Simulation summary

Crystal  System  Functional  Remark  r(I-Al) at the TS, bond formed [angstrom]  r(H-F) at the TS, bond formed [angstrom]  Interatomic H-I distance in the activated complex (bond cleaved by the reaction) [angstrom]  Interatomic F-Al distance in the activated complex (bond cleaved by the reaction) [angstrom]  Minimum possible magnitude of the TS imaginary frequency [cm⁻¹]
surface-fluorinated α-Al2O3(0001), 10.2 F nm⁻²  ligand transfer F* + HI → I* + HF, which hands I to a top Al atom (originally bonded to 2 O and 2 F), simulation cell with a 1.37 nm² cross-section parallel to the surface  r2SCAN+rVV10  the starting site has a lower form  2.69  1.13  1.94  1.83  258